Simulation summary

Formula; Case; Theory; Remark; Result
amorphous oxide of In and Ga in the atomic ratio 2:1; "O atom (neighbours Ga at 1.88 Å (which has 5 O), In at 2.05 Å (6 O), In at 2.18 Å (6 O); 2.75 Å from the defect) at interstitial H (charge -1; as H on metal; nearest metals Ga at 1.5 Å, Ga at 2.6 Å, Ga at 2.9 Å, In at 2.9 Å and In at 3.3 Å)"; HSE06 on r²SCAN geometries; "such values missed their lab check; a learned potential made the glass; usually not the lowest form at this charge; includes a lasting rearrangement of the glass"; "¹⁷O quadrupole coupling constant (C_Q) 3.97 MHz; ηQ 0.56"
H2O(ads) on bare monoclinic-phase ZrO2(-111); molecular adsorption, coverage 0.75 nm⁻²; ωB97M-V//r²SCAN+rVV10; at best metastable, as a reacted form is lower in r2SCAN+rVV10; E_ads (negative for stable adsorption) -1.31 eV